First-principles data

Au2InPdSb2 [R3m] / r2SCAN / density of states within about 0.2 eV of the Fermi level 0.471 states/eV per atom
orthorhombic Al4YAg [Immm], in the MgYAl4 lattice / LDA (VWN) / density of states within about 0.2 eV of the Fermi level 0.436 states/eV per atom
α-Mg2C3, shear strain of +6.75% between the [001] and [010] directions / r2SCAN (remark: without LO-TO splitting) / top optical phonon 1753 cm-1
tetragonal K2RbOCl [P4/mbm] / MACE-MPA-0+D3(BJ) (machine-learned potential) / volume 27.8 Å³/atom
monoclinic SnPb4Se5 [C2/m] / PBEsol / bulk modulus 54 GPa
Pb4CdSTe4 [R3m] / PBEsol (remark: without LO-TO splitting) / top optical phonon 187 cm-1
monoclinic In2Te [C2/m], -4.5% biaxial strain parallel to (001) / PBEsol / density 6.865 g/cm³ / mean distance to the nearest neighbour 2.946 Å / shortest distance from In to its first shell of neighbours 2.931 Å / longest distance from In to its first shell of neighbours 3.668 Å / strain normal to the (001) plane 7.411 %; vs expt.: unstrained In2Te (phase not stated): density 6.47 g/cm³
rhombohedral In7P2As2Sb3 [R3m], +2.4% uniaxial strain parallel to [0001] / r2SCAN / lattice constant a 4.391 Å / lattice constant c 77.68 Å / density 5.302 g/cm³ / mean distance to the nearest neighbour 2.677 Å / shortest distance from P to its first shell of neighbours 2.588 Å / longest distance from P to its first shell of neighbours 2.657 Å